compound; case; theory; remark; quadrupole coupling C_Q of ¹⁷O [MHz]; field-gradient asymmetry η
amorphous-phase InGaZnO4; "O atom (bonded to 1 Ga and 2 Zn; 2.68 Å from the defect) at an O vacancy holding one H (charge -1; as H on metal; the missing O was bonded to 1 Ga and 2 Zn; nearest metals Zn at 1.9 Å, Ga at 2.0 Å, Zn at 2.1 Å, Ga at 2.6 Å and Zn at 2.9 Å)"; r2SCAN; "such values missed their lab check; a learned potential made the glass; metals trap two of the electrons, and in HSE06 such forms are almost never as stable as charge +1; includes a lasting rearrangement of the glass"; 4.99; 0.17